DFT results

When the decomposition of SiHCl3* to SiHCl2* + Cl* over Co/Si-terminated CoSi(100) in the presence of coadsorbed CH2CHCH2 (3.4 nm⁻²) (lateral cell area: 1.17 nm²) is calculated with harmonic transition-state theory on r2SCAN+rVV10//rev-vdW-DF2 (remark: the same calculation in rev-vdW-DF2 missed its lab check on clean surfaces' barriers; the layer rearranges into a higher form than its reference, and a lower one may exist; the barrier may be too high, as the path starts above the reactants' lowest state; the barrier may be too low, as DFT didn't follow the whole path; the slab's lower magnetic state isn't used), the log₁₀ of the forward rate constant kf (s⁻¹) at 200 °C is 4.3, the log₁₀ of the forward rate constant kf (s⁻¹) at 300 °C is 5.8, the log₁₀ of the forward rate constant kf (s⁻¹) at 400 °C is 6.8 and the log10(k_rev/s⁻¹) at 300 °C, per site at unit coverages is 1.9.